{"compound": "ZrSc₅Ru₈In₂", "space_group": "#10", "method": "r2SCAN", "average nearest-neighbor distance at the 8-coordinate Zr site [angstrom]": 2.757}